Computed values

- InGaSe2 (Pm): HSE06@PBE calculated VBM–CBM gap 1.12 eV